formula & symmetry & system & functional & remark & result \\
\hline
Ga$_{3}$CuO$_{5}$ & No. 187 & - & r2SCAN+U+rVV10 & - & total magnetic moment per atom 0.0 μB/atom \\
PtZn$_{26}$O$_{27}$ & No. 139 & - & r2SCANh & - & formation enthalpy -1.5 eV atom⁻¹ \\
trititanium pentoxide (Ti$_{3}$O$_{5}$) & No. 12 & (3 0 1) facet & r2SCAN meta-GGA & - & WF 3.5 eV \\
NaPb$_{2}$HoO$_{6}$ (sodium lead holmium oxide) & Pmc2$_{1}$, No. 26 & - & r2SCAN meta-GGA & - & formation enthalpy -1.9 eV atom⁻¹ \\
Sr$_{5}$Te$_{2}$S$_{3}$ & No. 166 & compare: mixture & PBEsol against the same mixture relaxed again & - & PBEsol energy relative to the mixture of competing phases 35 meV per atom \\
Sr2CdS3 & P2/m & (201) surface & r2SCAN+rVV10 & - & surface formation energy 0.5 J m-2 \\
OsCoNdSi$_{2}$ & No. 119 & - & r2SCAN meta-GGA & 4f moments left out & total magnetic moment per atom 0.0 μB/atom \\
calcium pyroarsenate (Ca$_{2}$As$_{2}$O$_{7}$) & No. 14 & - & r2SCAN meta-GGA & - & calculated direct gap E$_{g}$^dir 4.44 eV \\